rhombohedral Ge3Si (R3m, #160), +2% (0001) biaxial strain
functional: DFT (r2SCAN)
elastic strain energy: 9.693 meV/atom
mean in-plane stress (negative in compression): 3.552 GPa